bare TiN(100), ordered monolayer of the alkyne C20H38 (R-C≡CH → RCC* + ½ H2, R = octadecyl), 3.74 molecules per nm², 1 per cell by rev-vdW-DF2 (remark: this kind of calculation missed its lab check) => film thickness from the topmost atom of the uncoated substrate to the topmost atom of the monolayer, ignoring hydrogen 17.6 angstrom
clean rutile SnO$_2$ (110) surface, ordered monolayer of the alcohol C4H10O (R-OH → RO* + H*, R = butyl, H* on a surface anion), 1-molecule cell, 2.33 molecules/nm² by rev-vdW-DF2 (remark: this kind of calculation missed its lab check; sensitive to the slab's thickness) => film thickness from the topmost atom of the uncoated substrate to the topmost atom of the monolayer, ignoring hydrogen 2.6 angstrom
clean Al(111), ordered monolayer of the carboxylic acid C13H10O2 (R-COOH → RCOO* + ½ H2, R = biphenyl-4-yl), 2-molecule cell, 4.15 molecules/nm² by rev-vdW-DF2 (remark: this kind of calculation missed its lab check) => film thickness from the topmost atom of the uncoated substrate to the topmost atom of the monolayer, ignoring hydrogen 11.1 angstrom
pristine (110) face of NiAl, ordered monolayer of the thiol C2H6S (R-SH → RS* + ½ H2, R = ethyl), 2-molecule cell, 3.46 molecules/nm² by rev-vdW-DF2 (remark: this kind of calculation missed its lab check) => film thickness from the topmost atom of the uncoated substrate to the topmost atom of the monolayer, ignoring hydrogen 3.5 angstrom
clean Cu(100), ordered monolayer of the carboxylic acid C13H10O2 (R-COOH → RCOO* + ½ H2, R = biphenyl-4-yl), 2-molecule cell, 5.26 molecules/nm² by rev-vdW-DF2 (remark: this kind of calculation missed its lab check) => film thickness from the topmost atom of the uncoated substrate to the topmost atom of the monolayer, ignoring hydrogen 11.0 angstrom
clean Ag(111), ordered monolayer of the alkyne C10H18 (R-C≡CH → RCC* + ½ H2, R = octyl), 2-molecule cell, 5.56 molecules/nm² by rev-vdW-DF2 (remark: this kind of calculation missed its lab check) => film thickness from the topmost atom of the uncoated substrate to the topmost atom of the monolayer, ignoring hydrogen 12.6 angstrom
bare β-Ga$_2$O$_3$(010), ordered monolayer of the amine C12H27N (R-NH2 → RNH2*, R = dodecyl), 1-molecule cell, 1.46 molecules/nm² by rev-vdW-DF2 (remark: this kind of calculation missed its lab check) => film thickness from the topmost atom of the uncoated substrate to the topmost atom of the monolayer, ignoring hydrogen 4.2 angstrom
hydroxylated (1-102) surface of α-Al$_2$O$_3$, with 4.1 terminal and 4.1 bridging OH per square nanometre, ordered monolayer of the silanetriol C8H20O3Si (O-H* + R-Si(OH)3 → O-Si(OH)2R* + H2O, R = octyl), 1-molecule cell, 4.11 molecules/nm² by rev-vdW-DF2 (remark: this kind of calculation missed its lab check; the silanes aren't cross-linked; protons moved, so the layer isn't quite the equation's product) => film thickness from the topmost atom of the uncoated substrate to the topmost atom of the monolayer, ignoring hydrogen 8.9 angstrom
bare WC(0001), ending in W, ordered monolayer of the amine C10H6F17N (R-NH2 → RNH2*, R = 1H,1H,2H,2H-perfluorodecyl), 1-molecule cell, 3.42 molecules/nm² by rev-vdW-DF2 (remark: this kind of calculation missed its lab check) => film thickness from the topmost atom of the uncoated substrate to the topmost atom of the monolayer, ignoring hydrogen 14.2 angstrom
clean W(110), ordered monolayer of the carboxylic acid C12H25NO2 (R-COOH → RCOO* + ½ H2, R = 11-aminoundecyl), 2-molecule cell, 4.04 molecules/nm² by rev-vdW-DF2 (remark: this kind of calculation missed its lab check; a carboxylate has bent over, and binds through its carbon too) => film thickness from the topmost atom of the uncoated substrate to the topmost atom of the monolayer, ignoring hydrogen 13.4 angstrom
unpassivated (0001) face of hexagonal La$_2$O$_3$, ordered monolayer of the thiol C10H5F17S (R-SH → RS* + H*, R = 1H,1H,2H,2H-perfluorodecyl, H* on a surface anion), 1-molecule cell, 2.49 molecules/nm² by rev-vdW-DF2 (remark: this kind of calculation missed its lab check; includes a rearrangement of the surface) => film thickness from the topmost atom of the uncoated substrate to the topmost atom of the monolayer, ignoring hydrogen 11.7 angstrom
clean Ru(10-10), ordered monolayer of the thiol C4H10S (R-SH → RS* + ½ H2, R = butyl), 1-molecule cell, 4.36 molecules/nm² by rev-vdW-DF2 (remark: this kind of calculation missed its lab check) => film thickness from the topmost atom of the uncoated substrate to the topmost atom of the monolayer, ignoring hydrogen 5.8 angstrom
bare Rh(111), ordered monolayer of C6H6O (R-OH → RO* + ½ H2, R = phenyl), 3.22 molecules per nm², 1 per cell by rev-vdW-DF2 (remark: this kind of calculation missed its lab check) => film thickness from the topmost atom of the uncoated substrate to the topmost atom of the monolayer, ignoring hydrogen 4.1 angstrom
clean Ni(111), ordered monolayer of the amine C12H27N (R-NH2 → RNH2*, R = dodecyl), 1-molecule cell, 4.81 molecules/nm² by rev-vdW-DF2 (remark: this kind of calculation missed its lab check) => film thickness from the topmost atom of the uncoated substrate to the topmost atom of the monolayer, ignoring hydrogen 15.4 angstrom
clean Ta(110), ordered monolayer of the phosphonic acid C6H7O3P (R-PO(OH)2 → RPO3* + H2, R = phenyl), 2-molecule cell, 3.72 molecules/nm² by rev-vdW-DF2 (remark: this kind of calculation missed its lab check) => film thickness from the topmost atom of the uncoated substrate to the topmost atom of the monolayer, ignoring hydrogen 6.8 angstrom
bare wurtzite ZnO(10-10), ordered monolayer of the alcohol C10H5F17O (R-OH → RO* + H*, R = 1H,1H,2H,2H-perfluorodecyl, H* on a surface anion), 1-molecule cell, 1.99 molecules/nm² by rev-vdW-DF2 (remark: this kind of calculation missed its lab check) => film thickness from the topmost atom of the uncoated substrate to the topmost atom of the monolayer, ignoring hydrogen 9.0 angstrom
clean rutile GeO$_2$ (110) surface, ordered monolayer of the sulfonic acid C18H38O3S (R-SO3H → RSO3* + H*, R = octadecyl, H* on a surface anion), 2-molecule cell, 3.74 molecules/nm² by rev-vdW-DF2 (remark: this kind of calculation missed its lab check; sensitive to the slab's thickness) => film thickness from the topmost atom of the uncoated substrate to the topmost atom of the monolayer, ignoring hydrogen 17.1 angstrom
hydroxylated (001) surface of monoclinic HfO$_2$, with 7.6 bridging OH per square nanometre, ordered monolayer of the aminosilane C10H17NSi (O-H* + R-SiMe2(NMe2) → O-SiMe2R* + HNMe2, R = phenyl), 2-molecule cell, 2.53 molecules/nm² by rev-vdW-DF2 (remark: this kind of calculation missed its lab check) => film thickness from the topmost atom of the uncoated substrate to the topmost atom of the monolayer, ignoring hydrogen 5.0 angstrom